Simulation summary

At the r2SCAN meta-GGA level, a neutral Zr vacancy in Zr3Ge (space group P42/n) (Zr-rich) shows a defect formation enthalpy ΔHf of 2.70 eV.
At the r2SCAN meta-GGA level, a V_{Pb}⁰ center in tetragonal PbTiO3 (Pb-rich) shows a defect formation enthalpy ΔHf of 4.23 eV.
At the r2SCAN meta-GGA level, a V_{Mg}⁰ center in tetragonal MgZrN2 (magnesium zirconium nitride) (space group No. 141) (Mg-rich) shows a defect formation enthalpy ΔHf of 5.52 eV.
At the r2SCAN meta-GGA level, a V_{S}⁰ center in rhombohedral Zn3Al2S6 (zinc aluminum sulfide) (space group No. 146) (S-rich) shows a defect formation enthalpy ΔHf of 2.84 eV.
At the r2SCAN meta-GGA level, a neutral N vacancy in Zr8Ga4CN3 (space group P-3m1) (N-rich) shows a defect formation enthalpy ΔHf of 4.78 eV.
At the r2SCAN meta-GGA level, a V_{O}⁰ center in orthorhombic LiNb2O5 (lithium niobium oxide) (space group No. 63) (O-rich) shows a defect formation enthalpy ΔHf of 5.20 eV.
At the r²SCAN+U level, a V_{O}⁰ center in orthorhombic MgFeGaO4 (magnesium iron gallium oxide) (space group No. 74) (O-rich) shows a defect formation enthalpy ΔHf of 5.09 eV.
According to r2SCAN meta-GGA, a neutral Te vacancy in GaGeTe (space group R-3m) (Te-rich) has a defect formation enthalpy ΔHf of 2.70 eV.
At the r²SCAN+rVV10 level, a V_{Cu}⁰ center in monoclinic Cu2HgGeTe3S (space group No. 8) (Cu-rich) shows a defect formation enthalpy ΔHf of 0.33 eV.
According to HSE06 hybrid DFT, a V_{O}⁰ center in tetragonal SnGeO4 (space group No. 113) (O-rich) has a defect formation enthalpy ΔHf of 4.19 eV.
According to DFT (PBEsol), a V_{O}⁰ center in orthorhombic Ni4Nb2O9 (nickel niobium oxide) (space group No. 60) (O-rich) has a defect formation enthalpy ΔHf of 3.27 eV.
According to r²SCAN+rVV10, a V_{Ga}⁰ center in tetragonal CuMg2GaSe4 (copper magnesium gallium selenide) (space group No. 121) (Ga-rich) has a defect formation enthalpy ΔHf of 4.07 eV.